Calculated properties

Within HSE06 ΔSCF on r2SCAN geometries, a Ga atom (neighbours O at 1.80, 1.83 and 1.90 Å; H at 1.58 Å; nearest metal In at 2.95 Å; 1.58 Å from the defect) at an O vacancy holding one H (charge +1; as H on metal; the missing O was bonded to 2 In and 1 Ga; nearest metals Ga at 1.9 Å, In at 2.1 Å, In at 2.5 Å, Ga at 3.5 Å and In at 3.5 Å) in a-InGaZnO₄ (cooling rate 270 K/ps) (remark: not checked against measurements; a learned potential made the glass; without the cell's charged background, about 0.2 eV higher per unit of positive charge) is found to have a Ga 2p core-level shift (CLS) from the mean Ga binding energy in the pristine film of 0.09 eV.